Calculated properties

Crystal  Case  Method  Remark  Result
gas-phase reaction Ir(allyl)(CO)3 → Ir(CO)3 + allyl  -  ωB97M-V//PBE0-D3(BJ)  not checked against measurements  bond strength as the dissociation enthalpy at T = 298 K 273.9 kJ mol⁻¹; ΔG (298 K, 1 bar) 216 kJ mol⁻¹; ΔG (500 K, 1 bar) 175 kJ mol⁻¹; ΔG (700 K, 1 bar) 134 kJ mol⁻¹
gas-phase reaction Pd(iPr-fmd)2 → Pd(iPr-fmd) + iPr-fmd  iPr-fmd: N,N'-diisopropylformamidinato  r²SCAN-D4//PBE0-D3(BJ)  not checked against measurements  bond strength as the dissociation enthalpy at T = 298 K 332.6 kJ mol⁻¹
gas-phase reaction Ti(NHMe)(NMe2)3 → Ti(NMe2)3 + NHMe  -  PBE0-D3(BJ)  not checked against measurements  bond strength as the dissociation enthalpy at T = 298 K 334.9 kJ mol⁻¹; reaction entropy at 298 K and 1 bar 168 J/(mol K)
gas-phase reaction AuMe(SMe2) → AuMe + Me2S  -  CCSD(T)//PBE0-D3(BJ)  -  bond strength as the dissociation enthalpy at T = 298 K 127.9 kJ mol⁻¹